Within r²SCAN, monoclinic Be2HgZn3S6(100) (space group C2, no. 5) (film thickness 11.1 Å) is found to have a surface energy γ of 0.55 J m⁻².

tetragonal TaNbC2(100) (space group P4/nmm, no. 129) (film thickness 6.3 Å) was studied in PBEsol, where its surface energy γ equals 3.52 J m⁻².

Within PBEsol, tetragonal Mg3La4Ge(110) (space group P4/mmm, no. 123) (film thickness 8.3 Å) is found to have a surface energy γ of 0.85 J m⁻².

Within r²SCAN, monoclinic Sc2CuGe2(010) (space group C2/m, no. 12) (film thickness 4.0 Å) is found to have a surface energy γ of 1.58 J m⁻².

tetragonal SrTiNiAs2(100) (space group I-4m2, no. 119) (film thickness 5.9 Å) was studied in PBEsol, where its surface energy γ equals 1.43 J m⁻².

hexagonal CoCu3(11-20) (space group P-6m2, no. 187) (film thickness 6.2 Å) was studied in EAM (force field), where its surface energy γ equals 1.84 J m⁻².

The (10-10) surface of Mg3Ru2PtSn3 (space group P-62m) (12.9 Å film) was studied in HSE06 (remark: doubtful: it includes the strain energy of another functional's geometry), where its surface energy γ equals 1.15 J m⁻².

monoclinic In4AlP2As3(010) (space group Cm, no. 8) (film thickness 4.2 Å) was studied in HISS (remark: doubtful: it includes the strain energy of another functional's geometry), where its surface energy γ equals 0.57 J m⁻².

orthorhombic Ti5In6(001) (space group Immm, no. 71) (film thickness 13.2 Å) was studied in OFR2 (remark: doubtful: it includes the strain energy of another functional's geometry), where its surface energy γ equals 1.42 J m⁻².

hexagonal SrZnOTe(11-20) (space group P63mc, no. 186) (film thickness 10.4 Å) was studied in HISS (remark: doubtful: it includes the strain energy of another functional's geometry), where its surface energy γ equals 0.46 J m⁻².

Within r²SCAN, orthorhombic LaIrIn2(010) (space group Cmcm, no. 63) (film thickness 5.1 Å) is found to have a surface energy γ of 0.97 J m⁻².

Within SevenNet-l3i5 (machine-learned potential), tetragonal CaPt3Si(100) (space group I4mm, no. 107) (film thickness 4.0 Å) is found to have a surface energy γ of 1.24 J m⁻².